| Crystal | Symmetry | System | Functional | Remark | Result |
|---|---|---|---|---|---|
| ordered SnTe$_{0.2}$S$_{0.8}$ | C2/m | hole carriers | HSE06 with spin–orbit coupling | - | maximum power factor divided by relaxation time at 900 K with a Seebeck coefficient magnitude of at least 100 μV/K 38 ×10¹⁰ W/(m K² s) |
| barium zinc niobium oxide | P$\bar{3}$m1 | Nb antisite on the Zn site | r2SCAN with HSE06 band edges | further charges may be stable | number of unpaired electrons in the +2 charge state 1 |
| AgPt$_{5}$Si | P4/mmm | - | r2SCAN | - | silicon electric field gradient (V$_{zz}$) 0.16 ×10²¹ V/m² |
| Au$_{2}$TlRbS$_{2}$ | Amm2 | gold-197 Mössbauer spectra | r2SCAN+rVV10 | - | QS(Au) -5.67 mm/s; gold electric field gradient (V$_{zz}$) -53.4 ×10²¹ V/m²; EFG asymmetry (Au) 0.08 |
| HgCu$_{2}$SiTe$_{2}$S$_{2}$ | C2 | - | r2SCAN | - | magnitude of e²qQ/h at the Hg site 123 MHz; highest Hg NQR frequency 64.0 MHz |
| SrAgF5 | C2/c | - | r2SCAN shifted to the HSE06 gap | - | 589 nm absorption coefficient due to k-conserving transitions 19 per μm |
| titanium(II) fluoride | Pc | - | r2SCAN+U+rVV10 shifted to the HSE06 gap | - | computed excess of the optical onset over the energy gap 0.01 eV; lowest photon energy with direct absorption coefficient α$_{dir}$ ≥ 10 μm⁻¹ 1.89 eV; 589 nm absorption coefficient due to k-conserving transitions 13 per μm; ideal solar cell efficiency for a 0.5 μm thick absorber with direct absorption only 26.4 % |
| Hf3SiO8 | I-42m | N on O's site, site 8i at 0.2 0.2 0.42, in the growth that favours it most | r2SCAN with HSE06 band edges | - | E$_{form}$ at the VBM (q = 0) 2.43 eV |